First-principles data

Calculations on monoclinic Ti$_{16}$C$_{5}$N$_{3}$ (No. 8) with r²SCAN yield a distance between the nearest titanium and nitrogen atoms of 2.05 Å and a distance between the nearest titanium and carbon atoms of 2.07 Å.
Calculations on La6PdCl11 (C2/m) with r2SCAN+rVV10 yield a distance between the nearest lanthanum and palladium atoms of 2.67 Å and a distance between the nearest lanthanum and chlorine atoms of 2.86 Å.
With r²SCAN, we obtain for Sr4Au3Bi (I4/mmm) a distance between the nearest strontium and gold atoms of 3.30 Å and a distance between the nearest strontium and bismuth atoms of 3.41 Å.
Calculations on tetragonal Ca$_{2}$PdZn$_{3}$Ga$_{4}$ (No. 115) with r²SCAN yield a distance between the nearest zinc and gallium atoms of 2.46 Å, a distance between the nearest palladium and gallium atoms of 2.52 Å and a distance between the nearest calcium and zinc atoms of 3.22 Å.